Compound  Space group  System  Theory  Remark  Result
Bi5SbWO12  P1  +1.5% biaxial strain in the (010) plane  r2SCAN  -  E$_{strained}$ − E$_{unstrained}$ 2.256 meV per atom; mean in-plane stress σ$_{∥}$ (positive = tensile) 1.515 GPa
Au5Si  P-62m  -  PBEsol  -  c-axis resistivity–mean free path product 10.53 10⁻¹⁶ Ω m²
monoclinic Au$_{6}$Bi$_{3}$SeTe$_{2}$  Cm  in the Au$_{6}$Sb$_{3}$Te$_{2}$Se lattice  PBEsol  -  density of electronic states g(E) within roughly 0.4 eV on either side of the Fermi level 0.386 states/eV per atom
orthorhombic Ge$_{5}$PbSi$_{2}$  Pmm2  -  PET-OMat-S (machine-learned potential)  -  mean atomic volume 24.9 Å3/atom
Ba2CdAs2  Cmc21  -  OFR2  -  theoretical bandgap energy 0.67 eV
stannite CdCu$_{2}$SiTe$_{4}$  -  [100] axis strained uniaxially by -1%  PET-MAD-S 1.6 (machine-learned potential)  -  E$_{strained}$ − E$_{unstrained}$ 0.309 meV per atom; uniaxial tensile stress (negative in compression) -0.357 GPa
Ni2AuAl  P4/mmm  -  r2SCAN  doubtful: the average over energy may be far from the value at the Fermi level itself, and can even change the other way  density of electronic states g(E) within roughly 0.2 eV on either side of the Fermi level 0.388 states/eV per atom
rhombohedral As$_{2}$S$_{6}$Ti  R3  (0001)-plane biaxial strain: +1.5%  HSE06+D3  -  theoretical direct band gap 2.390 eV; E$_{strained}$ − E$_{unstrained}$ 2.315 meV per atom; mean in-plane stress σ$_{∥}$ (positive = tensile) 1.284 GPa
Ca2SF2  P-3m1  +3% shear strain between [0001] and [1-100]  LDA  -  E$_{strained}$ − E$_{unstrained}$ 2.494 meV per atom; shearing stress 1.646 GPa
hexagonal NaO$_{2}$Sc  P6$_{3}$/mmc  -  PBEsol  -  static ε$_{r}$ 15.9
tetragonal PtTa  P4/nmm  -  WC  -  density of electronic states g(E) within roughly 0.2 eV on either side of the Fermi level 0.473 states/eV per atom; mean magnitude of the group velocity on the Fermi surface 5.536 10⁵ m/s
tetragonal B$_{2}$Ru$_{2}$Y  I4/mmm  -  SevenNet-l3i5 (machine-learned potential)  -  mean atomic volume 14.2 Å3/atom